Mn8 Nb3 Zn1 (space group No. 156) by PET-OMat-S (machine-learned potential) => lowest optical-branch frequency at the BZ center (negative for an imaginary mode) 95.04 1/cm
Cs1 Nb1 O3 (space group No. 99) by PBEsol => lowest optical-branch frequency at the BZ center (negative for an imaginary mode) 88.65 1/cm, mean electronic dielectric constant ε∞ 4.315, direction-averaged n(0) 2.077, extraordinary minus ordinary refractive index -0.297
Fe2 Ge1 Hf1 (space group No. 225) by vdW-DF => lowest optical-branch frequency at the BZ center (negative for an imaginary mode) 193.2 1/cm
Ag2 Ba1 Ca2 Ga2 (space group No. 166) by PET-OMat-S (machine-learned potential) => lowest optical-branch frequency at the BZ center (negative for an imaginary mode) 48.25 1/cm
Sc2FeSn4Ge2 (space group I4/mmm) by PBEsol => lowest optical-branch frequency at the BZ center (negative for an imaginary mode) 46.40 1/cm
I3 In1 K1 (space group No. 146) by PET-MAD-S 1.6+D3(BJ) (machine-learned potential) => lowest optical-branch frequency at the BZ center (negative for an imaginary mode) 27.50 1/cm
As1 Ba2 F2 Hg2 Sb1 (space group No. 99) by PBEsol (remark: doubtful: the k-mesh, or the interpolation on it, may be too coarse) => lowest optical-branch frequency at the BZ center (negative for an imaginary mode) 30.53 1/cm
chalcopyrite AuInSe2 by PET-MAD-S 1.6+D3(BJ) (machine-learned potential) => lowest optical-branch frequency at the BZ center (negative for an imaginary mode) -35.59 1/cm
In1 Po2 Y1 (space group No. 166) by PET-MAD-S 1.6 (machine-learned potential) => lowest optical-branch frequency at the BZ center (negative for an imaginary mode) 41.69 1/cm
Pt10 Ta1 Ti1 (space group No. 12) by SevenNet-l3i5 (machine-learned potential) => lowest optical-branch frequency at the BZ center (negative for an imaginary mode) 51.30 1/cm
TaCu2Al (space group P63/mmc) by PET-OMat-S (machine-learned potential) => lowest optical-branch frequency at the BZ center (negative for an imaginary mode) 93.33 1/cm
Ge1 Sb4 Se7 (space group No. 164) by rev-vdW-DF2 => lowest optical-branch frequency at the BZ center (negative for an imaginary mode) 18.63 1/cm
Ba1 S4 Sr3 (space group No. 123) by SevenNet-l3i5 (machine-learned potential) => lowest optical-branch frequency at the BZ center (negative for an imaginary mode) 48.59 1/cm
Li1 P2 Pd2 Sm1 (space group No. 164) by PET-OMat-S (machine-learned potential) => lowest optical-branch frequency at the BZ center (negative for an imaginary mode) 95.58 1/cm
Ga1 Mn1 Pd2 (space group No. 139) by PBEsol => lowest optical-branch frequency at the BZ center (negative for an imaginary mode) 105.1 1/cm
Al1 Ga2 P1 S3 (space group No. 8) by PBEsol => lowest optical-branch frequency at the BZ center (negative for an imaginary mode) 70.08 1/cm
Ti5NbNi6 (space group Immm) by SevenNet-l3i5 (machine-learned potential) => lowest optical-branch frequency at the BZ center (negative for an imaginary mode) -70.67 1/cm
Ga1 Y1 Zn1 (space group No. 44) by PET-OMAD-S (machine-learned potential) => lowest optical-branch frequency at the BZ center (negative for an imaginary mode) 74.93 1/cm
F2 H1 Li1 (space group No. 166), +4.5% (11-20) biaxial strain by PBEsol => lowest optical-branch frequency at the BZ center (negative for an imaginary mode) 133.4 1/cm, mean electronic dielectric constant ε∞ 1.914, direction-averaged n(0) 1.383; vs experiment: unstrained F2 H1 Li1 (R-3m): refractive index 1.319 (at 589 nm, middle principal value)
Cu7 Ir3 (space group No. 8) by SevenNet-l3i5 (machine-learned potential) => lowest optical-branch frequency at the BZ center (negative for an imaginary mode) 59.88 1/cm
As4 Be1 Mg1 Si2 (space group No. 82) by PBEsol => lowest optical-branch frequency at the BZ center (negative for an imaginary mode) 84.31 1/cm
Ag3 La1 Zr2 (space group No. 123) by SevenNet-l3i5 (machine-learned potential) => lowest optical-branch frequency at the BZ center (negative for an imaginary mode) 56.65 1/cm
Ba3 Fe2 Ge1 O9 (space group No. 164) by SevenNet-l3i5 (machine-learned potential) => lowest optical-branch frequency at the BZ center (negative for an imaginary mode) 101.3 1/cm
Ag1 Nb1 Pd1 (space group No. 107) by PBEsol => lowest optical-branch frequency at the BZ center (negative for an imaginary mode) 142.1 1/cm